Calculated properties

BaAl4 (I4/mmm, #139) was studied in the RPA on formation and cohesion (on r²SCAN's orbitals), where its RPA-calculated E_form equals -0.34 eV per atom and its atomisation energy per atom within the random phase approximation (RPA) equals 3.28 eV per atom. In the lab, it shows a formation enthalpy of -28 kcal/mol (298 K).

Pd4Pt4Bi (I4/mmm, #139) was studied in the RPA on formation and cohesion (on r²SCAN's orbitals), where its RPA-calculated E_form equals -0.14 eV per atom and its atomisation energy per atom within the random phase approximation (RPA) equals 4.49 eV per atom.

Within the RPA on formation and cohesion (on r²SCAN's orbitals), Ni3Ga2Ge (P-6m2, #187) is found to have a RPA-calculated E_form of -0.36 eV per atom and an atomisation energy per atom within the random phase approximation (RPA) of 4.04 eV per atom.

iron(III) oxide (C2/m, #12) was studied in the RPA on formation and cohesion (on r²SCAN's orbitals) (remark: from ferromagnetic bcc Fe and O2 molecules), where its RPA-calculated E_form equals -1.66 eV per atom. In experiments on Fe2O3 (hematite, R-3c), the formation enthalpy is -824.4 kJ/mol (298 K).

Ni2GaAl (Fm-3m, #225) was studied in the RPA on formation and cohesion (on r²SCAN's orbitals), where its RPA-calculated E_form equals -0.48 eV per atom and its atomisation energy per atom within the random phase approximation (RPA) equals 4.10 eV per atom.

Within the RPA on formation and cohesion (on r²SCAN's orbitals), TaNbRe2 (Fm-3m, #225) is found to have a RPA-calculated E_form of -0.41 eV per atom and an atomisation energy per atom within the random phase approximation (RPA) of 8.10 eV per atom.